With DFT (PBEsol), we obtain for Ir₂Fe (space group P-3m1, No. 164) (spins 120° spiral) (remark: doubtful) an energy relative to the parallel start of -21.69 meV per Fe atom. With MACE-MPA-0 (machine-learned potential), we obtain for V₂Er (space group P6/mmm, No. 191) (remark: doubtful: it relaxed to a cell whose proportions differ from the given one's by over 8%) a lowest optical phonon at the zone centre (negative if imaginary) of -107.8 cm⁻¹.